Formula, Space group, System, Method, Result
NbS2, P-3m1, "sheet, 3 layers", PBE+D3(BJ), N(E) within ~0.2 eV of EF 0.557 states/eV per atom
hexagonal CoAg, "P-6m2, No. 187", -, EAM (force field), c44 37.50 GPa; isotropic Poisson ratio (VRH) 0.355; longitudinal acoustic velocity (polycrystalline average) 4.590 km/s; polycrystalline transverse sound velocity 2.174 km/s; Debye temperature from elastic wave velocities 300.2 K